## Eu2Mg3H10 [C2/m]
r2SCAN results
incompressibility: 46 GPa

## NiPt5Cu4 [P4/mmm]
r2SCAN results
incompressibility: 219 GPa

## NdZnPO [R-3m]
r2SCAN results
incompressibility: 104 GPa

## BaV2SbO8 [P-3]
r2SCAN+U results
incompressibility: 30 GPa

## Ag3CuIn4Te8 [P-4]
r2SCAN+rVV10 results
incompressibility: 46 GPa

## Ag2ZnBi [P4/mmm]
r2SCAN results
incompressibility: 75 GPa

## Ag2SbAsS4 [Imma]
r2SCAN results
incompressibility: 75 GPa

## AuRhSe4 [P2/m]
r2SCAN results
incompressibility: 51 GPa

## K4MnMo4O15 [P-3]
r2SCAN+U results
incompressibility: 41 GPa

## La8AsSe3S4 [R-3m]
r2SCAN+rVV10 results
incompressibility: 80 GPa

## MgIr4Ga3 [P4/mmm]
r2SCAN results
incompressibility: 227 GPa

## NbTe3 [Cmcm]
r2SCAN+rVV10 results
incompressibility: 43 GPa

## FeAl2 [Pnma]
r2SCAN results
incompressibility: 114 GPa

## Ru2Rh9Pt [P4/mmm]
r2SCAN results
incompressibility: 290 GPa

## YPdZn [P-62m]
r2SCAN results
incompressibility: 96 GPa

## MgAg2Au8 [C2/m]
r2SCAN results
incompressibility: 134 GPa

## Ta3FeB7 [Cmcm]
r2SCAN results
incompressibility: 314 GPa

## Ba2ZnFeO6 [Fm-3m]
r2SCAN+U results
incompressibility: 125 GPa

## SrAl2Sb2O7 [R32]
r2SCAN results
incompressibility: 65 GPa

## Pd7Pt4Ag [P-3m1]
r2SCAN results
incompressibility: 199 GPa

## Au5Zn2Ga2 [C2/m]
r2SCAN results
incompressibility: 93 GPa

## Zr4FeAu [P4/mcc]
r2SCAN results
incompressibility: 110 GPa

## Cu2ZnSiTeSe3 [Cm]
r2SCAN results
incompressibility: 67 GPa

## YO [R-3m]
r2SCAN results
incompressibility: 113 GPa

## Sr2Ti2As2OF2 [I4/mmm]
r2SCAN results
incompressibility: 81 GPa

## CaCuF4 [I4/mcm]
r2SCAN results
incompressibility: 88 GPa

## Ti2CrB6 [P6/mmm]
r2SCAN results
incompressibility: 249 GPa

## La2RuGa6 [Fm-3m]
r2SCAN results
incompressibility: 93 GPa

## La8Co3Ru [Cm]
r2SCAN results
incompressibility: 30 GPa

## Y3RhIr2InSn2 [Amm2]
r2SCAN results
incompressibility: 121 GPa

## TlMnCl3 [Pnma]
r2SCAN+U+rVV10 results
incompressibility: 30 GPa

## SrVSiO5 [C2/c]
r2SCAN+U results
incompressibility: 144 GPa